First-principles data

AlSb, tungsten on the aluminum site, 1 × 10^20 defects per cm^3, each with charge +1 and 2 unpaired electrons, no phonon scattering by free carriers / PBEsol (partly with r²SCAN force constants) + T-matrix and Boltzmann transport (remark: the same calculation in r2SCAN missed its lab check on dopants that give free carriers; leaves out scattering by the defect's spin or reorientation) / average phonon-defect scattering rate at 0.5 THz due to the mass difference only 0.17 ns⁻¹ / average phonon-defect scattering rate at 1 THz due to the mass difference only 8.0 ns⁻¹ / average phonon-defect scattering rate at 1.5 THz due to the mass difference only 70 ns⁻¹ / average phonon-defect scattering rate at 2 THz due to the mass difference only 26 ns⁻¹ / average phonon-defect scattering rate at 3 THz due to the mass difference only 8.2 ns⁻¹